HSE06 on r2SCAN geometries run on one Ni atom incorporated in the a-SiC:H network with 42% H, charge state q = 0, lowest-energy site per supercell, averaged over supercells (remark: not checked against measurements; the glass is a bond-switching model) finished: solution energy relative to a free nickel atom = -2.57 eV
rev-vdW-DF2 run on (110)-oriented silicon passivated with one hydrogen atom on each topmost atom, ordered monolayer of the alkyne C12H5F17 (Si-H* + R-C≡CH → Si-CH=CHR*, R = 1H,1H,2H,2H-perfluorodecyl), packing density 3.19 molecules/nm², 2 per supercell (remark: this kind of calculation missed its lab check; such tilts were far too large) finished: mean chain tilt from the substrate normal = 36 deg
transition-state theory on r2SCAN+rVV10 with PBEsol's prefactor run on single Au adatom at a type-A step edge (square microfacet) of Hf(0001) (remark: this method missed its lab check on barriers; the slab's magnetism may be an artefact) finished: intralayer hop rate per path on the terrace, 25 °C = 5.9e+07 s⁻¹, intralayer hop rate per path on the terrace, 100 °C = 4.5e+08 s⁻¹, intralayer hop rate per path on the terrace, 250 °C = 4.5e+09 s⁻¹, intralayer hop rate per path on the terrace, 400 °C = 1.6e+10 s⁻¹
LAK with a full core hole on r2SCAN geometries run on non-crystalline Ga-Zn oxide of metal composition Ga:Zn = 1:1, O atom (neighbours Ga at 1.87 Å (which has 4 O), Zn at 1.97 Å (4 O), Zn at 2.05 Å (4 O), Zn at 2.07 Å (4 O)), defect-free, melt-quenched sample 7, broadened by 1 eV, energy scale aligned to the experimental peak of ZnO (remark: not checked against measurements; a learned potential made the glass) finished: height of the only peak in the O K-edge absorption cross-section = 1.23 Mb
HSE06 run on α-quartz silicon(IV) oxide, defect pair of sulfur incorporated on the oxygen sublattice and an oxygen interstitial, q = +1, S = 1/2, approximately C1 symmetry finished: summed spin population Σρ(O) = 0.31 electrons, summed spin population Σρ(S) = 0.68 electrons, summed spin population Σρ(Si) = 0.01 electrons
DD-r2SCAN run on 3C-carborundum (F4̄3m), aluminum incorporated on the silicon sublattice, total spin moment of 1 μB in the 0 charge state and 0 μB in the -1 charge state (remark: such values missed their lab check) finished: vertical transition energy for radiative electron capture, initial charge state 0 = 1.95 eV, vertical photoionisation energy for hole release from charge state 0 = 0.65 eV
r²SCAN run on non-crystalline In-Zn oxide of metal composition In:Zn = 1:3, O atom (of a hydroxyl; neighbours Zn at 2.06 Å (which has 4 O), Zn at 2.07 Å (4 O), In at 2.18 Å (6 O); H at 0.979 Å; 0.98 Å from the defect) at interstitial H (charge +1; as a hydroxyl; nearest metals Zn at 2.3 Å, Zn at 2.5 Å, Zn at 2.5 Å, Zn at 2.5 Å and In at 2.6 Å) (remark: such values missed their lab check; a learned potential made the glass) finished: ¹⁷O quadrupole coupling C_Q (eQV_zz/h) = -5.66 MHz, electric field gradient asymmetry parameter = 0.53
HSE06 run on beta-trisilicon tetranitride, niobium incorporated on the silicon sublattice, charge -1, spin 1, about Cs symmetry, nucleus: Si with 4 N at 1.66 to 1.76 Å, 3.03 Å from the atom with the most spin, mean of 2 alike (remark: the isotropic part lacks core polarization) finished: ²⁹Si isotropic hyperfine coupling constant = -15.1 MHz, silicon-29 dipolar hyperfine coupling constant (A∥ − A_iso)/2 = -0.86 MHz
HSE06 run on corundum (aluminum(III) oxide), interstitial platinum atom, charge -1, spin 1/2, about C1 symmetry, nucleus: O with 3 Al at 1.77 to 1.95 Å, 2.68 Å from the atom with the most spin (remark: this charge is never the stable one) finished: smallest-magnitude principal value of the ¹⁷O hyperfine tensor = -35.5 MHz, principal component of A(¹⁷O) with the second-largest magnitude = -35.6 MHz, ¹⁷O A-tensor eigenvalue of largest magnitude = -44.5 MHz, A_iso^core(¹⁷O) = 1.55 MHz
transition-state theory on PBEsol run on single platinum adatom at a close-packed step of Rh(100) (remark: the same calculation in r2SCAN+rVV10 missed its lab check on barriers) finished: Γ_hop per path for step descent at 25 °C = 1.8e-10 s⁻¹, Γ_hop per path for step descent at 100 °C = 5e-06 s⁻¹, Γ_hop per path for step descent at 250 °C = 0.58 s⁻¹, Γ_hop per path for step descent at 400 °C = 370 s⁻¹
PBEsol run on cluster of 3 aluminum atoms on an octahedrally coordinated (1T) SnS₂ monolayer, not reacted with the substrate (remark: the same calculation in r2SCAN+rVV10 missed its lab check; rests on an intact structure that is metastable against reacting with the surface; the flat form isn't level) finished: energy of the heaped or upright form relative to the flat-lying form = -0.28 eV
RPBE//rev-vdW-DF2 run on O₃* → O₂* + O* on Ru(101̄5) with 8.9 × 10¹⁴ O atoms/cm² present beforehand, A = 1.35 nm² (remark: the layer rearranges into a higher form than its reference, and a lower one may exist; the search may have missed a lower arrangement of the layer; the barrier may be far too high, as the top wasn't joined to the reactant; no saddle, as the path falls straight to the products) finished: highest energy on the proposed pathway, referenced to products adsorbed on separate slabs = 2.32 eV
PBEsol on r2SCAN+rVV10 geometries run on a free-standing (101) film of 4 cation layers cut from polar orthorhombic (Pca21) HfO2, polar axis c, bare (remark: not checked against measurements; it may have no barrier to the lower form; only metastable) finished: difference in vacuum energy level, positively poled face minus negatively poled face = -1.05 eV
HSE06 on r2SCAN geometries run on In-Ga-Zn oxide (amorphous, 2:1:2 metal atomic ratio), O atom (neighbours Ga at 1.81 Å (which has 4 O), Ga at 1.83 Å (4 O), Zn at 1.93 Å (4 O); 2.66 Å from the defect) at interstitial H (charge -1; as H on metal; nearest metals In at 1.8 Å, In at 2.2 Å, Ga at 2.7 Å, Zn at 2.8 Å and Ga at 2.9 Å) (remark: such values missed their lab check; a learned potential made the glass; usually not the lowest form at this charge) finished: ¹⁷O quadrupole coupling C_Q (eQV_zz/h) = 5.29 MHz, electric field gradient asymmetry parameter = 0.09
PBEsol run on 2-atom indium cluster adsorbed on θ-TaN(0001) whose next N sites are all filled by NH, most stable configuration found, no reaction with the surface (remark: the same calculation in r2SCAN+rVV10 missed its lab check; an idealized termination) finished: energy released per atom when isolated adatoms aggregate into the cluster (positive if exothermic) = -0.12 eV, energy to remove one atom from the cluster as an isolated adatom = -0.24 eV, E_b/n relative to isolated gas-phase atoms (positive = bound) = 1.89 eV
HISS run on near-interface O dangling-bond defect backed by a single Ge, for GeO₂ on Ge(110), z = 1.6 Å into amorphous GeO₂, with z = 0 at interface 1 (remark: one site in one model; the defect moves or rebonds away from this site; a nearby site is lower; a lower state of another sort isn't counted; its rebonding leaves an atom further out short of a bond; the same calculation in HSE06 missed its lab check) finished: 0/-1 trap level above the germanium valence band edge = 0.90 eV
rev-vdW-DF2 run on the reaction Al(CH3)2Cl* → Al(CH3)2* + Cl* on Al-terminated Al3Ta(110) precovered with 8.6 C per nm², 1.4 nm² cell (remark: the layer has a lower arrangement that the search missed; the surface itself rearranges; may include a further rebuilding of the surface; further bonds break past the saddle) finished: length of the breaking Al-Cl bond in the transition state = 3.09 angstrom, ν_imag of the transition state (magnitude, slab frozen) = 95 cm^-1, ZPE correction to the forward barrier = -0.02 eV
PBEsol on r2SCAN geometries run on rhodium monosilicide (RhSi) (Pnma), niobium incorporated on the silicon sublattice, chemical potentials bounded by the elemental phases or spontaneous vacancy formation, competing compounds not considered (remark: not checked against measurements) finished: Nb impurity formation energy in the Rh-rich limit, referenced to bulk Nb = 0.90 eV, Nb impurity formation energy in the Si-rich limit, referenced to bulk Nb = 2.67 eV
HSE06 run on hexagonal La2O3 (P-3m1), Ge on La's site next to a vacancy of La, charge -1, spin 1/2, about C1 symmetry, nucleus: O with 5 La at 2.59 to 2.88 Å and 3 O at 2.66 to 2.97 Å, with the most spin (remark: this charge is never the stable one) finished: a_iso(¹⁷O) = -45.4 MHz, axial component of the ¹⁷O hyperfine tensor, (A∥ − A_iso)/2 = -123 MHz, e²qQ/h for ¹⁷O = -14.9 MHz, asymmetry parameter η = 0.02, spin density integrated over the atom's Voronoi cell = 0.844 electrons, spin-up minus spin-down s occupation in the atom's PAW sphere = 0.012 electrons
harmonic transition-state theory on optB88-vdW//rev-vdW-DF2 run on reaction AlH₂I* → AlHI* + H* on Al-terminated D023-ZrAl₃(110) (remark: the same calculation in rev-vdW-DF2 missed its lab check on barriers) finished: lg(k_fwd/s⁻¹) at 200 °C = 9.7, lg(k_fwd/s⁻¹) at 300 °C = 10.4, lg(k_fwd/s⁻¹) at 400 °C = 10.9, log10 of the reverse rate constant in s⁻¹ at 300 °C, per site at unit coverages = 11.9, log10 of the reactive sticking probability at 300 °C = 0.0
rev-vdW-DF2 run on atomic H adsorbed on Ru/Si-terminated CsCl-type RuSi(110) precovered with 12.3 H per nm², A = 0.97 nm² finished: minimum bond length from adsorbed-species hydrogen to surface ruthenium = 1.64 angstrom
a mean-field microkinetic model on rev-vdW-DF2 (worse than guessing on published processes) run on thermal ALD of Ir on Ir(211) from Ir(MeCp)(chd), then CH3OH, doses: 10 Pa for 2 s then 100 Pa for 10 s, with 5 s purges, chd: 1,3-cyclohexadiene (remark: this model missed its lab check; every site acts as a step edge in the model; the precursor already loosens a ligand as it lands; the model has no sink for the precursor's carbon, so any that stays limits growth; no growth of Ir, with solid C favoured; that may be false, as this functional puts deposition too far uphill; a gap in growth may be false, as a full layer can jam in the model) finished: net growth per cycle (GPC) of Ir at 100 °C = 0.0053 atoms/nm²
HSE06 on r2SCAN+rVV10 geometries run on AlN in the NaCl (B1) structure containing 25% calcium and 25% tin on the metal sites, zero pressure, one Al₂₄Ca₁₂Sn₁₂N₄₈ SQS (remark: not checked against measurements) finished: valence band top measured from that of the wurtzite phase, using anion alignment = -0.57 eV, CBM relative to wurtzite CBM (aligned at the anions) = 1.14 eV
HSE06-D3(BJ)//r2SCAN+rVV10 run on (100) surface of β-ZrF₄ with one ZrF₄ unit added, reaction Zr* + 4 F* + PEt3(g) → ZrF4(PEt3)(g) at the added Zr atom (originally bonded to 6 F), cell area 1.54 nm² (remark: not checked against measurements) finished: overall reaction energy, normalised to the number of atoms removed = 0.65 eV
G0W0@ωB97X-D3(BJ)//ωB97X-D3(BJ) run on gaseous ScOF, name: fluorooxoscandium (remark: not checked against measurements) finished: IE of occupied level 7, numbered from the top with degenerate levels merged = 38.9 eV
HSE06 run on a regular Si-Si bond with added O near the interface of SiO2 on Si0.5Ge0.5(001) strained to Si, 1.6 Å into the Si0.5Ge0.5 from interface 1 (remark: one site in one model; not checked against measurements) finished: binding energy E_b referenced to an isolated O atom, positive for a bound state, with the defect charge unchanged at 0 = 7.05 eV, oxygen binding energy referenced to the free atom (Fermi energy at the Si₀.₅Ge₀.₅ valence-band maximum, positive if favourable) = 7.05 eV, E_bind(O) (isolated-atom reference, exothermic positive, E_F at midgap of Si₀.₅Ge₀.₅) = 7.05 eV, energy gain on capture of a neutral O atom from vacuum (Fermi level at the Si₀.₅Ge₀.₅ conduction-band minimum, positive if exothermic) = 7.05 eV
ωB97X-D3(BJ) run on reactant complex of the gas-phase oxidative addition Ir(EtCp)(CO) + HCl → IrH(EtCp)Cl(CO), 2S+1 = 3 finished: Cl–H distance (bond broken in the reaction) = 1.33 angstrom, Cl–H Mayer BO (bond cleaved in the reaction) = 0.82, r_Ir–Cl (bond formed during the reaction) = 3.52 angstrom, Mayer bond order of the Ir–Cl bond formed in the reaction = 0.07, r_Ir–H (bond formed during the reaction) = 2.20 angstrom, Mayer bond order of the Ir–H bond formed in the reaction = 0.17
rev-vdW-DF2 run on reaction Sc(acac)3* → Sc(acac)2* + acac* on Al/Sc-terminated Al3Sc(111) precovered with 15.3 Al per nm², 2.03 nm² cell, acac: acetylacetonate (remark: this method missed its lab check on clean surfaces' barriers; the barrier may be far too high, as the path may not begin at the reactant's lowest pose; the surface itself rearranges; DFT didn't follow the whole path; it binds differently on the clean surface) finished: TS energy shift, covered minus clean surface, gas-referenced = 0.92 eV
HSE06 on r2SCAN geometries run on In-Ga-Zn oxide (amorphous, 1:2:1 metal atomic ratio), H atom (of a hydroxyl; nearest O at 0.973 and 2.24 Å; its O has Ga at 1.90 Å (which has 4 O), In at 2.27 Å (6 O), In at 2.60 Å (6 O)) at interstitial H (charge -1; as a hydroxyl; nearest metals Ga at 2.5 Å, In at 2.7 Å, In at 3.0 Å, Ga at 3.1 Å and Zn at 3.1 Å) (remark: such values missed their lab check, which had only other elements; a learned potential made the glass; it may ionize in a larger cell; metals trap two of the electrons, and in HSE06 such forms are almost never as stable as charge +1) finished: ²H quadrupole coupling constant C_Q = 0.276 MHz, electric field gradient asymmetry parameter = 0.06
r2SCAN on HSE06 geometries run on monoclinic zirconium(IV) oxide (P2₁/c), defect pair of silicon incorporated on the zirconium sublattice and tantalum incorporated on the zirconium sublattice, charge 0, spin 1/2, about C1 symmetry, nucleus: O with 1 Si at 1.69 Å and 2 Zr at 2.13 to 2.18 Å, 1.69 Å from the atom with the most spin (remark: this charge is never the stable one; in a test radical the isotropic part was over 25% off the all-electron value) finished: a_iso(¹⁷O) = -37.1 MHz, axial component of the ¹⁷O hyperfine tensor, (A∥ − A_iso)/2 = -8.33 MHz
PBEsol run on Zn diffusing through the bulk of bcc Mo (remark: the same calculation in r2SCAN missed its lab check) finished: activation energy of diffusion, E_a, with any defect formation energy included = 4.18 eV
r²SCAN run on Co substituting for Al at the Σ3 (112)[1-10] symmetric tilt grain boundary in CsCl-type RhAl, substituting on the most open Al site, one solute atom per 0.87 nm² (remark: not checked against measurements) finished: solute binding energy relative to a substitutional site in bulk RhAl, negative if bound = 0.39 eV